First-principles data

Calculations on the CHC* → CH* + C* step on the mixed Mo/Si-terminated (110) surface of tetragonal MoSi2 with r²SCAN+rVV10//rev-vdW-DF2 (remark: not checked against measurements) yield a reaction energy E_rxn, non-interacting separate adsorbates of -1.22 eV.
With HSE06-D3(BJ)//r²SCAN+rVV10, we obtain for the etch step (*N)2(*NH)SiF + COF2(g) → (*N)2SiF2 + *NH(COF) (COF2 breaking the Si-N back bond (to *NH)) on a-Si3N4 (4.3 F nm⁻², 4.3 NH nm⁻²) (at the Si atom initially bonded to one F (1.59 Å) and three N (1.69, 1.80, 1.84 Å), 1.69 Å bond cleaved, 1.16 nm² surface cell) (remark: not checked against measurements; its edge-sharing tetrahedra may be unusually reactive; one patch of a glass that a learned potential made; one site of one small amorphous model; other bonds change too; the path runs on past a lower adduct; the surface is metastable, as it has a lower form) an energy of the product state with respect to the non-interacting reactants of 0.86 eV.
Calculations on Si2H6 decomposition (Si2H6* → 2 SiH3*) on Si-terminated Mo3Si(110) predosed with 3.7 PF3 per nm² (in-plane cell area 1.35 nm²) with RPBE//rev-vdW-DF2 (remark: not checked against measurements; the layer rearranges into a higher form than its reference, and a lower one may exist) yield a reaction energy E_rxn, non-interacting separate adsorbates of -0.46 eV.
With RPBE//rev-vdW-DF2, we obtain for the reaction Rh(cod)(Cp)* + O* → Rh(cod)* + cyclo[CH(O)CHCHCHCH]* on Rh(211) (cod: 1,5-cyclooctadiene) (remark: this method puts whole depositions too far uphill; an adsorbate's ring lies on the surface, and has nearly left its metal) a reaction energy E_rxn, non-interacting separate adsorbates of -1.43 eV.